Task: estimate the PBEsol result for a NbCoSn half-Heusler(110) slab (film 8.3 angstroms in thickness).
Answer: nearest-neighbor distance averaged over all atoms 2.433 Å, film thickness t from the outermost nuclear positions 6.694 Å and min. internuclear distance 2.338 Å

Q: What does HSE06 give for a zinc blende cadmium telluride(110) slab (space group F-43m) (film 4.7 angstroms in thickness)?
A: The computed band gap E_g is 2.71 eV.
Experimentally, bulk CdTe (β, F-43m) has a band gap of 1.44 eV (300 K).

Q: What does PBE+D3(BJ) give for MgCdHgTe₃ (space group C222)?
A: The computed band gap E_g is 0.66 eV.

Q: What does PBE give for a rock salt scandium nitride(001) slab (space group Fm-3m) (film 13.5 angstroms in thickness)?
A: The work function φ is 3.23 eV.

Q: What does LDA give for neutral Vac_Si (site 1 of 2) in GeSi₃O₈ (space group Cmmm) (cell size N_atoms = 24) (remark: doubtful: the moment doesn't fit the electron count, so bands are partly filled on this k-mesh)?
A: The net spin magnetisation per cell is 3.047 Bohr magnetons and the maximum atom-resolved spin moment is 0.309 Bohr magnetons.

Q: What does HSE06@PBE give for an InGa₅As₆(10-10) slab (space group P31m) (film 12.1 angstroms in thickness)?
A: The IP is 5.41 eV.

Q: What does AM05 give for the (010) surface of MoGeO4 (space group Cmmm) (13.4 Å film) (remark: not the ground state)?
A: The near-Fermi-level density of states (DOS, window half-width ≈ 0.2 eV) is 0.508 states/eV per atom, the DOS spin polarization near E_F is 22.02 % and the maximum atom-resolved spin moment is 0.940 Bohr magnetons.

Task: estimate the LDA result for α-germanium monosulfide (remark: doubtful: it includes the strain energy of another functional's geometry).
Answer: ΔH_f -0.37 eV per atom
Experimentally, it has a formation enthalpy of -69 kJ/mol, or -0.358 eV/atom (orthorhombic).

Q: What does PBE+D3(BJ) give for Cl_Se (site 8 of 8) in InGa₇Se₈ (space group Pm) (x_Cl = 12.5%)?
A: The unit-cell parameter a is 6.623 Å, the unit cell dimension b is 3.796 Å, the c is 15.98 Å, the mean dopant-site bond length (CN = 3) is 2.791 Å and the relative change in volume per atom is -0.020 %.

Q: What does LAK give for a (11-20) film of AlSb (about 11 Å thick, with As for the outermost Sb)?
A: The electron affinity (EA) is 3.75 eV.

Task: estimate the PET-MAD-S 1.6 (machine-learned potential) result for InGaS₂ (space group R3m) (remark: doubtful: it includes the strain energy of another functional's geometry).
Answer: ΔH_f -0.72 eV per atom

Task: estimate the r2SCAN result for an In₂AlPAs₂(010) slab (space group Imm2) (film 6.2 angstroms in thickness).
Answer: nearest-neighbor distance averaged over all atoms 2.520 Å, film thickness t from the outermost nuclear positions 4.474 Å and min. internuclear distance 2.466 Å